First-principles data

When In6AlGaPtO8 (F-43m) is calculated with HISS+SOC, the electron band mass is 0.23 m0.

We ran MGGAC on In6AlGa3P4As6 (Pm) and found that its electron band mass is 0.12 m0.

We ran WC on Ag3PO3 (R3c) and found that its electron band mass is 0.54 m0.

We ran DFT-HSE06 on Cu3InTiSe4 (P-43m) and found that its electron band mass is 1.66 m0.